First-principles data

Formula, System, Functional, Remark, Adsorption energy (negative if bound) [eV]
"F2 adsorbed on dried amorphous SiO2, with strained, exposed Si and 1.4 free OH per nm²", "coverage 0.69 per nm², intact", r2SCAN+rVV10, "this method missed its lab check; one small patch, and a learned potential made the glass; the surface is metastable, as it has a lower form; at best metastable, as a reacted form is lower in r2SCAN+rVV10", -0.29